DFT results

Q: What does PBEsol on HSE06 geometries give for a complex of Ti incorporated on the Si sublattice and a Si antisite on the C site in 4H-silicon carbide (4H polytype, charge -1, spin 1/2, on the quasi-cubic site of C and the quasi-cubic site of Si, about Cs symmetry, nucleus: C with 4 Si at 1.92 to 1.97 Å and 1 Ti at 2.36 Å, 2.36 Å from the atom with the most spin)?
A: The isotropic ¹³C hyperfine coupling a is -5.46 MHz, the axial ¹³C hyperfine coupling b (A∥ = a + 2b) is 2.33 MHz and the net spin on the atom (in its Voronoi cell) is 0.038 electrons.

Q: What does r²SCAN on HSE06 geometries give for Se on C's site in C [Fd-3m] (charge +1, spin 1/2, about Cs symmetry, nucleus: C with 4 C at 1.52 to 1.57 Å, 2.45 Å from the atom with the most spin, mean of 2 alike) (remark: in a test radical the isotropic part was over 25% off the all-electron value)?
A: The isotropic ¹³C hyperfine coupling a is 48.8 MHz and the axial ¹³C hyperfine coupling b (A∥ = a + 2b) is 0.66 MHz.